Simulation summary

CsLiTe in P-6m2, #187 by r²SCAN → ΔE_f -1.2 eV atom⁻¹
Ti2ZnGa in I4/mmm, #139, on the lattice of Ti2ZnSn by GGA-PBEsol → density of states N(E) averaged over approximately E_F ± 0.2 eV 1.012 states/eV per atom, mean magnitude of the group velocity on the Fermi surface 3.246 10⁵ m/s, free-carrier plasma energy averaged over all directions 4.302 eV, ab-plane unscreened plasma frequency 4.632 eV, free-carrier plasma energy in the c direction 3.552 eV, orientationally averaged ρλ figure of merit 9.531 10⁻¹⁶ Ω m²
SrGe2Te3 in P-3m1 by r²SCAN → calculated minimum vertical band gap 1.265 eV
In3P2N in Imm2, #44 by r²SCAN (remark: without LO-TO splitting) → highest Γ-point phonon frequency 513 cm⁻¹
VWPt2 in C2/m by r²SCAN → V/N 15 Å^3/atom
Ga7As6Sb in I-4m2, #119 by PET-MAD-S 1.6+D3(BJ) (machine-learned potential) → bulk modulus K 63 GPa
SnPbGe4 in Imm2, #44 by HSE → density of states N(E) averaged over approximately E_F ± 0.2 eV 0.095 states/eV per atom, Hill shear modulus 33.76 GPa, E_VRH 83.68 GPa, Voigt-Reuss-Hill Poisson ratio ν_VRH 0.239, longitudinal wave velocity of the polycrystalline aggregate 3.986 km/s, isotropic aggregate V_S 2.333 km/s
In3Al2P2As3 in R3m, #160 by r²SCAN → V/N 25 Å^3/atom
Pt3TeS2Se3 in Cm, #8, -3% uniaxial strain along [010], other dimensions held by HSE06+D3(BJ) → density of states N(E) averaged over approximately E_F ± 0.2 eV 0.109 states/eV per atom, E_strained − E_unstrained 13.11 meV per atom, uniaxial tensile stress (negative in compression) -7.446 GPa
HfSeTe in P63mc, #186 by r2SCAN+D3(BJ) → minimum optical phonon frequency ω_min at the Γ point (imaginary modes negative) 14.61 cm⁻¹
Sn3Ge5 in Pmm2, #25 by r²SCAN → minimum optical phonon frequency ω_min at the Γ point (imaginary modes negative) 47.63 cm⁻¹
Cd3ZnO4 in Cmmm, #65 by MACE-MPA-0 (machine-learned potential) → V/N 13 Å^3/atom